compound, case, method, remark, IR intensity per cell with the field normal to the surface [km/mol]
α-cristobalite SiO2(101) with 4.9 single silanols per nm², "band of the torsion of OH bonded to Si (one mode per cell) at the reacting site before the step O-HfCl3* + HCOOH → O-HfCl2(O2CH)* + HCl (earlier: HfCl4 binds at O-H and loses Cl as HCl), 1.6 nm² cell", r²SCAN+rVV10, not checked against measurements, 3.4